| formula | system | functional | remark | result |
|---|---|---|---|---|
| amorphous InGaZnO4 containing an O_i defect | at a site where it rests at charge 0 as a peroxide ion, with O bonded to Ga at 2.05 Å, and O bonded to In at 2.15 Å, In at 2.21 Å, In at 2.65 Å | DD-PBE0 | a learned potential made the glass; not checked against measurements, and a related check on crystals missed; a single hole may be bound too weakly; one site in one model | U_eff -0.62 eV |
| nitrogen substituting for oxygen in amorphous indium gallium zinc oxide (In:Ga:Zn = 3:1:1) | at the oxygen site whose three bonds to indium measured 2.09, 2.12 and 2.15 Å before defect formation | r²SCAN | a learned potential made the glass; not checked against measurements, and a related check on crystals missed; a single hole may be bound too weakly; one site in one model | U_eff 0.86 eV |
| amorphous Ga2O3 containing an O_i defect | at a site where it rests at charge 0 as a peroxide ion, with O bonded to Ga at 2.14 Å, Ga at 2.16 Å, and O bonded to Ga at 1.84 Å | r²SCAN | a learned potential made the glass; not checked against measurements, and a related check on crystals missed; a single hole may be bound too weakly; one site in one model | U_eff -0.59 eV |
| near-interface Si vacancy in Si4O5N2/Si(001) | Δz = 1.8 Å into Si from interface 2, site with coordination 4 (all Si) | TASK | one site in one model; includes a wider rearrangement of the stack; not converged with the cell's size; the same calculation in HSE06 missed its lab check | Hubbard U of the defect level, U_eff, with q = +1 as the middle charge state 0.69 eV; Hubbard U of the defect level, U_eff, with q = 0 as the middle charge state 0.43 eV; Hubbard U of the defect level, U_eff, with q = -1 as the middle charge state 0.88 eV |
| C on Si's site near the interface of SiO2 on the polar faces of 4H-SiC | 1.4 Å into the 4H-SiC from interface 2, the C face, (000-1), of 4H-SiC against SiO2, at a site bonded to 4 C | TASK | one site in one model; includes a wider rearrangement of the stack; the same calculation in HSE06 missed its lab check | Hubbard U of the defect level, U_eff, with q = +1 as the middle charge state -1.18 eV; Hubbard U of the defect level, U_eff, with q = -1 as the middle charge state -0.13 eV |
| peroxo species hosting self-trapped holes (charge state +2) in amorphous In-Ga-Zn-O (cation composition 2:3:1) | on atoms within a few Å of an O site at the top of the valence band, originally bonded to Ga at 1.79 Å, In at 2.06 Å | r²SCAN | a learned potential made the glass; not checked against measurements, and a related check on crystals missed; a single hole may be bound too weakly; one site in one model; includes a lasting rearrangement of the glass | U_eff -0.38 eV |
| O2 molecule at an interstitial site in amorphous InGaZnO with an In:Ga:Zn ratio of 2:1:2 | sites beside voids, averaged | HSE | a learned potential made the glass; not checked against measurements, and a related check on crystals missed | U_eff 0.30 eV |
| interstitial O near the interface of amorphous Al2O3 on amorphous InGaZn4O7 | 7.0 Å into the amorphous InGaZn4O7 from interface 2, bonded to 1 In + 3 Zn at charge +2, bonded to 1 Ga + 2 In + 1 Zn at charge -2 | r²SCAN | one site in one model; the defect moves or rebonds away from this site; not converged with the cell's size; the same calculation in HSE06 missed its lab check | Hubbard U of the defect level, U_eff, with q = -1 as the middle charge state -0.49 eV |
| amorphous In2O3 containing an O_i defect | at a site where it relaxes in charge state 0 to a peroxide ion, with O–In bonds of 2.17, 2.46 and 2.46 Å on one O and 2.12 and 2.22 Å on the other | r²SCAN | a learned potential made the glass; not checked against measurements, and a related check on crystals missed; a single hole may be bound too weakly; one site in one model; includes a lasting rearrangement of the glass | U_eff -0.33 eV |
| amorphous indium gallium oxide (In:Ga = 3:1) with self-trapped holes forming a peroxide defect of charge +2 | localized within a few Å of an O site at the valence band maximum, originally coordinated by three In at 2.03, 2.05 and 2.21 Å | HISS | a learned potential made the glass; not checked against measurements, and a related check on crystals missed; a single hole may be bound too weakly; one site in one model; a lower form of another sort isn't counted | U_eff -1.15 eV |
| H_i near the Al2O3/4H-SiC(0001) interface | 5.2 Å into the 4H-SiC from interface 1, the Si face, (0001), of 4H-SiC against Al2O3, bonded to 1 C + 1 Si at charge +1, bonded to 4 Si at charge -1 | r²SCAN | one site in one model; the same calculation in HSE06 missed its lab check | Hubbard U of the defect level, U_eff, with q = 0 as the middle charge state -1.24 eV |
| substitutional nitrogen impurity (N_O) in an amorphous oxide of In and Zn in the atomic ratio 1:5 | at an O site with original Zn–O bond lengths of 1.93, 1.99, 2.04 and 2.07 Å | HSE06 (relaxed in HSE06) | a learned potential made the glass; not checked against measurements, and a related check on crystals missed; one site in one model | U_eff -0.42 eV |
| substitutional nitrogen impurity (N_O) in an amorphous oxide of In and Ga in the atomic ratio 1:1 | at the oxygen site whose three bonds to gallium measured 1.85, 1.88 and 2.04 Å before defect formation | HISS | a learned potential made the glass; not checked against measurements, and a related check on crystals missed; a single hole may be bound too weakly; one site in one model | U_eff -0.21 eV |
| O vacancy near the interface of orthorhombic Hf0.5Zr0.5O2(100) on amorphous SiO2 | 0.3 Å into the orthorhombic Hf0.5Zr0.5O2 from interface 2, at a site bonded to 1 Hf + 1 Si + 1 Zr | TASK | one site in one model; the same calculation in HSE06 missed its lab check | Hubbard U of the defect level, U_eff, with q = -1 as the middle charge state 0.11 eV |
| unsaturated bond on a Si atom bonded to three other Si atoms, close to the interface of HfSiO4 on Si(001) | 0.7 Å beneath the top (001) surface of Si in contact with HfSiO4, interface 1 | HISS | one site in one model; the same calculation in HSE06 failed its lab check | Hubbard U of the defect level, U_eff, with q = 0 as the middle charge state 1.05 eV |
| nitrogen substituting for oxygen in amorphous indium gallium zinc oxide (In:Ga:Zn = 5:1:6) | avg. over sites | r²SCAN | a learned potential made the glass; not checked against measurements, and a related check on crystals missed; a single hole may be bound too weakly | U_eff 0.25 eV |